DFT results

Task: estimate the AMSET without the carriers' screening of phonons (r2SCAN's bands fitted to HSE06's, with spin-orbit coupling) result for PtRh3Y3LaSbTe3 [Amm2, No. 38] (temperature: 600, bands: hse06, carriers: holes, doping: 19).
Answer: p-type Seebeck coefficient S (10¹⁹ cm⁻³, 600 K, AMSET) 277 μV K⁻¹, peak thermoelectric power factor (PF) for holes calculated with AMSET at 600 K 32.8 μW/(cm K²), maximum p-type power factor along the best axis at 600 K from AMSET 36.7 μW/(cm K²), AMSET peak σS² along the most favorable axis divided by σS² along the least favorable axis at equal p-type doping and 600 K 1.3 and peak p-type ZT at 600 K with an assumed lattice thermal conductivity 1.02

Task: estimate the AMSET without the carriers' screening of phonons (r2SCAN's bands fitted to HSE06's, with spin-orbit coupling) result for Lu3YC3 [R3c] (temperature: 600, bands: hse06, carriers: holes, doping: 19).
Answer: p-type Seebeck coefficient S (10¹⁹ cm⁻³, 600 K, AMSET) 293 μV K⁻¹, peak thermoelectric power factor (PF) for holes calculated with AMSET at 600 K 14.6 μW/(cm K²), maximum p-type power factor along the best axis at 600 K from AMSET 15.0 μW/(cm K²), AMSET peak σS² along the most favorable axis divided by σS² along the least favorable axis at equal p-type doping and 600 K 1.1 and peak p-type ZT at 600 K with an assumed lattice thermal conductivity 0.48